Computed values

[r2SCAN] In-Ga-Zn oxide (amorphous, 1:2:1 metal atomic ratio), Ga atom (neighbours O at 1.82, 1.85, 1.86 and 1.86 Å; nearest metal Zn at 2.81 Å; 2.31 Å from the defect) at interstitial H (charge 0; as H on metal; nearest metals Zn at 1.7 Å, Ga at 2.3 Å, Ga at 2.6 Å, Ga at 2.9 Å and Ga at 3.0 Å) (remark: a learned potential made the glass; this method's Ga and In couplings were 30 to 70% too small in two measured radicals; the isotropic part lacks core polarization; this form is never the stable one in HSE06): Ga-69 isotropic HFCC = -57.1 MHz, principal hyperfine parameter Aii(⁶⁹Ga), smallest by absolute value = -55.7 MHz, intermediate-magnitude ⁶⁹Ga A-tensor principal component = -57.4 MHz, largest-magnitude ⁶⁹Ga A-tensor principal component = -58.1 MHz
[PBEsol on HSE06 geometries] HfZrO4 (Pc), La on Hf's site, polar orthorhombic phase, Hf and Zr in alternate (001) planes, charge 0, spin 1/2, about C1 symmetry, nucleus: Zr with 7 O at 2.05 to 2.23 Å, 3.18 Å from the atom with the most spin (remark: a lower, rearranged state exists; the defect's images may have set the spin's place; the isotropic part is numerically unsure by about 3 MHz; the isotropic part lacks core polarization): a_iso(⁹¹Zr) = 4.51 MHz